DFT results

Fe2PtNi5 (P4/mmm)
functional: GGA-PBEsol
DOS near EF (about ±0.2 eV): 0.759 states/eV per atom
spin polarization P close to the Fermi level: -59.70 %
largest local spin magnetic moment μ_spin: 2.958 μ_B

Mn3Pt (Pm-3m)
functional: GGA-PBEsol
remark: not the ground state
DOS near EF (about ±0.2 eV): 1.206 states/eV per atom
average Fermi velocity: 3.488 10⁵ m/s
spin polarization P close to the Fermi level: 15.64 %
modulus of rigidity (Hill average): 194.0 GPa
isotropic Young's modulus in the Voigt–Reuss–Hill (VRH) scheme: 476.8 GPa
elastic stiffness c11: 471.4 GPa